DFT results

Q: What does PBEsol ΔSCF on r2SCAN+rVV10 geometries give for a surface Ti atom (bonded to 5 N, and to Cl of the adsorbate; 0.1 Å above the adsorbate-free surface's top heavy atom) beside the adsorbed product of the step BCl3 → BCl2* + Cl* on bare TiN(100) surface (coverage 0.86 × 10¹⁴ cm⁻²) (remark: its lab check passed, but had no case like this; the product may have lower forms)?
A: The Ti 2p3/2 core-level shift with respect to the substrate line is 0.44 eV.